Calculated properties

compound  case  theory  remark  ¹⁷O quadrupole coupling C_Q (eQV_zz/h) [MHz]  asymmetry parameter η of the electric field gradient tensor
amorphous InGaZnO4 with a low mass density of 4.75 g cm⁻³  O atom (bonded to 2 Ga and 1 Zn at 1.86 to 1.95 Å), defect-free, quenched sample 6  r2SCAN  such values missed their lab check; a learned potential made the glass  5.75  0.27